Simulation summary

When ZrHfSiGeO8 [I-4m2, no. 119] is calculated with HSE06, the computed bandgap is 6.72 eV.

When a (110)-oriented ZnAgGd2 surface [P4/mmm, no. 123] (5.1 Å slab) is calculated with HISS, the computed bandgap is 0.00 eV.

When Sn2ZnRh4Fe [P4/mmm, no. 123] is calculated with HSE06, the computed bandgap is 0.00 eV.

We ran HSE06 on Al2Ga4N3P3 [R3, no. 146] and found that its computed bandgap is 0.00 eV.